Computed values

r2SCAN predicts that Pt3AgTa [Cm, no. 8] has a shear sound speed (polycrystalline) of 2.160 km s⁻¹ and a Debye temperature from elastic wave velocities of 287.0 K.
M06-SX predicts that a V_U[0] center in rhombohedral CaUO4 (cell size N_atoms = 24) (remark: doubtful) has a theoretical largest energy gap near the Fermi level of 1.028 eV.
rev-vdW-DF2 gives a C_O center (5-fold site) in dicalcium stannate [Pbam, no. 55] (1 in every 32 substituted) (remark: doubtful: it includes the strain energy of another functional's geometry) a ΔE_sub of 8.96 eV.
r2SCAN predicts that Ga2In3PSb4 [R3m, no. 160] has a formation energy from the elements of -0.18 eV per atom.
WC predicts that a (100) surface slab of Sn2AuPtSr (around 9 Å in thickness, indices relative to the ordered structure's axes, outermost Sn exchanged for Pb) has a work function φ of 3.59 eV.
PBEsol gives Sn4Cu2Ni [C2/m, no. 12] a formation energy from the elements of -0.12 eV per atom.
PBEsol+SOC predicts that a (0001)-oriented VScO3 surface [R-3, no. 148] (thickness t = 9.3 Å) (remark: doubtful: it includes the strain energy of another functional's geometry) has a surface energy σ of 1.10 J/m^2.
r2SCAN+SOC gives Zn2IrY3Mg3 [P-62m, no. 189] (remark: doubtful: it includes the strain energy of another functional's geometry) a formation energy from the elements of -0.41 eV per atom.
MVS predicts that Ta2CSeTe [P3m1] has an average DOS within approximately ±0.4 eV of the Fermi level of 0.206 states/eV per atom.
LDA gives a (101) surface slab of Ru2BaAs2 (around 8 Å in thickness, indices relative to the ordered structure's axes, outermost As exchanged for Sb) an average DOS within approximately ±0.2 eV of the Fermi level of 0.993 states/eV per atom.
PBEsol gives GaFe6Mn [P-6m2, no. 187] (remark: doubtful) an elastic tensor component C13 of 94.41 GPa, an elastic tensor component C33 of 407.4 GPa, an elastic tensor component C44 of 97.49 GPa, a highest spin moment of any atom of 2.516 μB, a ν (Hill average) of 0.256 and a speed of sound (longitudinal, polycrystalline) of 6.085 km s⁻¹.
r2SCAN+D4 gives Zn2AgAu2Sr [P-3m1, no. 164] an average DOS within approximately ±0.2 eV of the Fermi level of 0.366 states/eV per atom.
HSEsol gives a (010)-oriented SnSeTe surface [Pnma, no. 62] (thickness t = 8.1 Å) a theoretical E_g^dir of 1.018 eV.
r2SCAN predicts that a V_Cu[0] center in CuIr7 [Fm-3m, no. 225] (32-atom supercell, Ir-rich conditions) has a defect formation enthalpy ΔH_f of 1.76 eV.
r2SCAN+D3(BJ) gives a Br_Se center in SnHf2S5Se [P3m1, no. 156] (1 in every 4 substituted) a lattice parameter a of 3.646 Å, a cell parameter along the c axis of 17.88 Å, an avg. dopant–NN distance (3 neighbors) of 2.762 Å and a relative variation of the volume per atom of -0.200 %.
r2SCAN predicts that a Ti_Cu center in stannite-type SnHgCu2Se4 (1 in every 8 substituted) has a ΔE_sub of -0.38 eV.
r2SCAN predicts that a (11-20)-oriented ZnNiY2O6 surface [R-3, no. 148] (thickness t = 5.4 Å) has a valence band maximum below the vacuum level of 6.39 eV.
HSE06 predicts that Hf substituting for Zr in Zr3Zn3N [Fd-3m] (1 in 12) has a ΔE_sub of 0.16 eV.
TM predicts that a (001)-oriented VTi4N4 surface [I4/m, no. 87] (thickness t = 4.2 Å) has an average DOS within approximately ±0.2 eV of the Fermi level of 0.687 states/eV per atom.
r2SCAN gives an Y_Hf center in CuHf4Si [P4/mcc, no. 124] (1 in every 16 substituted) a lattice parameter a of 6.595 Å, a cell parameter along the c axis of 5.205 Å, an avg. dopant–NN distance (15 neighbors) of 3.230 Å and a relative variation of the volume per atom of 1.819 %.
r2SCAN+D3(BJ)+SOC gives an As_Te center (site 4 of 4) in SnHfS2Te2 [P3m1, no. 156] (1 in every 12 substituted) (remark: doubtful: it includes the strain energy of another functional's geometry) a ΔE_sub of 0.72 eV.
vdW-DF2 gives the (11-20) surface of AcCuF6 [R-3m] (3.6 Å film) a theoretical band gap of 0.69 eV.
PBEsol predicts that a Se_I center in anti-Ruddlesden-Popper Na4OI2 (1 in every 10 substituted) has a net μ_spin per cell of 1 μB and a highest spin moment of any atom of 0.232 μB.
PBEsol gives PtRbCsC2 [P3m1, no. 156] an elastic tensor component C33 of 307.0 GPa, an elastic tensor component C44 of 4.78 GPa and a ν (Hill average) of 0.316.